| formula | case | method | remark | result |
|---|---|---|---|---|
| excess hydrogen atom in a-W4N | top of the lowest-barrier long-range migration path in one cell, tungsten neighbors at 1.76, 1.77 and 1.79 Å | r²SCAN | a learned potential made the glass | H Bader charge -0.54 e; approx. partial volume V_H 3.7 Å3; maximum host-atom displacement d_max (found for tungsten) 0.16 Å |
| bare (0001)-oriented cobalt surface | surface Co atom (bonded to 9 Co, and to Al of the adsorbate; 0.2 Å below the adsorbate-free surface's top heavy atom) beside intact adsorbed AlCl3, surface coverage 1.19 nm⁻² | r2SCAN ΔSCF on r2SCAN+rVV10 geometries | its lab check passed, but had no case like this; at best metastable, as a reacted form is lower; about the mean of a spin-split line | Co 2p3/2 binding energy shift relative to the substrate peak -0.09 eV; ΔBE_initial(Co 2p3/2) vs. substrate peak -0.26 eV; Co 2p3/2 core-level shift from the substrate line (final-state part only) 0.17 eV |